Computed values

Formula	Symmetry	System	Method	Remark	Result
monoclinic HfO2	P21/c	Ca on Hf's site next to Ta on Hf's site, charge -2, spin 1/2, about C1 symmetry, nucleus: Hf with 7 O at 2.05 to 2.24 Å, 3.41 Å from the atom with the most spin	r2SCAN on HSE06 geometries	-	∫(ρ↑ − ρ↓) dV over the atom's Voronoi cell 0.010 electrons
4H-silicon carbide	-	C–Sc complex (C_i–Sc_Si), 4H polytype, charge -2, spin 1/2, on the quasi-cubic site of Si, about Cs symmetry, nucleus: Sc with 5 C at 2.09 to 2.17 Å, part of the defect, 2.09 Å from the atom with the most spin	r2SCAN on HSE06 geometries	-	∫(ρ↑ − ρ↓) dV over the atom's Voronoi cell 0.124 electrons
ZnO (zinc oxide)	-	S on the O site (S_O), charge +1, spin 1/2, about C1 symmetry, nucleus: O with 4 Zn at 1.94 to 1.99 Å, 3.28 Å from the atom with the most spin	r2SCAN on HSE06 geometries	this charge is never the stable one; not fully relaxed; probably depends on the cell's size; sensitive to the k-mesh	∫(ρ↑ − ρ↓) dV over the atom's Voronoi cell 0.020 electrons
diamond cubic Si	Fd-3m	C on Si's site next to In on Si's site, charge 0, spin 1/2, about Cs symmetry, nucleus: Si with 4 Si at 2.36 Å, 3.78 Å from the atom with the most spin, mean of 2 alike, the lower in isotropic coupling's size of 2 such	r2SCAN on HSE06 geometries	the cell is far too small for this state	∫(ρ↑ − ρ↓) dV over the atom's Voronoi cell 0.012 electrons
hexagonal lanthanum oxide	-	Mn on the La site (Mn_La), charge 0, spin 2, about C1 symmetry, nucleus: Mn with 4 O at 1.89 to 1.93 Å, part of the defect and with the most spin	HSE06 hybrid DFT	-	∫(ρ↑ − ρ↓) dV over the atom's Voronoi cell 3.829 electrons; integrated s spin density inside the atomic PAW sphere 0.050 electrons; integrated p spin density inside the atomic PAW sphere 0.033 electrons; d-orbital spin population in the atom's PAW sphere 3.650 electrons
ordered Hf0.5Zr0.5O2	Pc, monoclinic	La–Ga complex (La_Hf–Ga_Hf), polar orthorhombic phase, Hf and Zr in alternate (001) planes, charge -1, spin 1/2, about C1 symmetry, nucleus: Hf with 7 O at 2.07 to 2.19 Å, 2.13 Å from the atom with the most spin	DD-PBE0 on HSE06 geometries	this charge is never the stable one	∫(ρ↑ − ρ↓) dV over the atom's Voronoi cell -0.007 electrons
zinc-blende GaP	F-43m	Sb on Ga's site, charge -1, spin 1/2, about C3v symmetry, nucleus: P with 3 Ga at 2.33 to 2.34 Å, 2.99 Å from the atom with the most spin	DD-PBE0 on HSE06 geometries	-	∫(ρ↑ − ρ↓) dV over the atom's Voronoi cell 0.123 electrons
cubic yttrium oxide	-	vacancy–N complex (Va_O–N_O), charge 0, spin 1/2, about C1 symmetry, nucleus: Y with 4 O at 2.20 to 2.34 Å and 1 N at 2.25 Å, 4.25 Å from the atom with the most spin	DD-PBE0 on HSE06 geometries	-	∫(ρ↑ − ρ↓) dV over the atom's Voronoi cell 0.165 electrons